{"compound": "TiN(111), with a full layer of NH in the places of the next N", "system": "band of the N-H stretch of NH bonded to three Ti (12 modes per cell), cell area 0.9 nm²", "method": "r2SCAN+rVV10", "remark": "an idealized termination", "average length of the bonds undergoing the stretching vibration [Å]": 1.016, "interatomic force constant along the bond axis, from the Cartesian Hessian [eV/Å²]": 41.5}
{"compound": "unsupported r-HfO₂(111) film (R3, 5 cation layers)", "system": "per 44 Å² surface cell, 1 O replaced with F on the negative polar face and as many F⁻ added to the positive one, axes of the 5.1 × 5.1 × 5.1 Å cell", "method": "r2SCAN on r2SCAN+rVV10 geometries", "remark": "not checked against measurements", "parent bulk phase energy with the monoclinic (P21/c) bulk set to zero [meV per cation]": 203.7}
{"compound": "the reaction Co(Me-amd)2* + H* → Co(Me-amd)* + HMe-amd* on Si-terminated CoSi2(111)", "system": "HMe-amd: N,N'-dimethylacetamidine, Me-amd: N,N'-dimethylacetamidinate", "method": "r2SCAN+rVV10//rev-vdW-DF2", "remark": "the same calculation in rev-vdW-DF2 missed its lab check", "activation energy Ea (reference: reactants adsorbed separately) [eV]": 0.87}
{"compound": "gaseous InMe(CF3)", "system": "name: methyl(trifluoromethyl)indium", "method": "binary-encounter-Bethe (BEB) theory on Hartree-Fock orbitals with an ωB97M-V threshold", "remark": "not checked against measurements", "total electron ionization cross section at 50 eV [Å²]": 9.39, "total electron ionization cross section at 70 eV [Å²]": 10.6, "total electron ionization cross section at 100 eV [Å²]": 10.9, "total electron ionization cross section at 200 eV [Å²]": 9.59, "total electron ionization cross section at 500 eV [Å²]": 6.18, "total electron ionization cross section at 1000 eV [Å²]": 3.91}